r2SCAN+SOC gives Ti2VW3 (P4/mmm) a N(E) within ~0.2 eV of E_F of 1.336 states/eV per atom.
DFT (PBEsol) gives NpSi2 (C2/c) an average volume per atom of 18 Å³/atom.
DFT (r2SCAN) gives Hf2InTe4 (P2/m, monoclinic) (uniaxial strain ∥ [010]: +2%) a maximum first-shell In–neighbour separation r_max of 3.457 Å and a mean ε_trans of -0.466 %.
DFT (r2SCAN) gives Cs2MgSnS4 (I-42m, tetragonal) a bulk modulus K of 24 GPa.
DFT (r2SCAN) predicts that MgCd2Zn3S6 (P3m1, trigonal) (P3m1 ordering, 21% unlike pairs) has an average volume per atom of 22 Å³/atom.
DFT (PBEsol) gives auricupride (Cu3Au) a calculated E_gap of 0.0 eV. Experiment gives Cu3Au (Pm-3m) a band gap of 0 eV (a metal, no gap).
HISS predicts that Sc2IrNi2Pt (C2/c, monoclinic) has a calculated E_gap of 0.0 eV.
DFT (PBEsol) gives Mn2Ir2Co2GaSi (P-4m2, tetragonal) an a-axis length of 4.106 Å, a length of lattice vector c of 5.853 Å, a ρ of 11.95 g cm⁻³ and an average nearest-neighbor distance of 2.502 Å.
MACE-MPA-0 (machine-learned potential) predicts that Y3TiAl2O9 (P-3m1, trigonal) has an E_f of -3.3 eV atom⁻¹.
hybrid DFT (HSE06) gives V2Co (I4/mcm, tetragonal) a calculated E_gap of 0.0 eV.
DFT (r2SCAN) gives ordered Ga0.75Al0.25Sb0.25As0.75 (P3m1, trigonal) a bulk modulus K of 67 GPa.
hybrid DFT (HSE06) predicts that monoclinic Ga2S3 (Cc) (+3.6% biaxial strain in the (001) plane) (remark: doubtful: two programs disagree under PBEsol) has a reciprocal of the direction-averaged inverse hole effective mass of 1.056 mₑ and a strain energy per atom of 7.646 meV/atom.